DFT results

Compound; Symmetry; Case; Functional; Remark; Result
EtSH adsorbed on bare Si(111), with adatoms and rest atoms (2×2); -; intact molecule, surface coverage 0.65 nm^-2; r²SCAN+rVV10; at best metastable, as a reacted form is lower in r2SCAN+rVV10; "shortest bond from adsorbate S to surface Si 2.49 Å; largest change in S-C bond length on adsorption 0.014 Å"
rock-salt SrO with 4 Ba for Sr in 16 formula units; -; one quasi-random cell, stress-free; LDA; not checked against measurements; energy relative to 0.75 rock-salt SrO + 0.25 rock-salt BaO 42.7 meV per formula unit
Ag; Fm-3m; Al migration by the vacancy mechanism, path: the lowest for long-range travel, on Ag's site, paired with a vacancy of Ag; r2SCAN; "a rival form or path lies close; the same calculation in PBEsol missed its lab check"; "lowest principal value of the saddle's elastic dipole less the ground state's orientation average (positive if it expands the crystal) -0.1 eV; middle principal value of the saddle's elastic dipole less the ground state's orientation average (positive if it expands the crystal) 0.3 eV; highest principal value of the saddle's elastic dipole less the ground state's orientation average (positive if it expands the crystal) 4.6 eV"
isolated slab with 6 metal-atom layers built from bulk P21/c HfO2 in the (111) orientation; -; bare slab, 2 Al_Hf + 1 V_O per 49 Å² cell, Al in the topmost cation layer; r²SCAN+rVV10; not checked against measurements; "solution energy (taking up corundum and giving off monoclinic HfO2) 0.637 eV per Al; change on doping in the vacuum-level step (face near the dopants minus far face) 0.25 eV"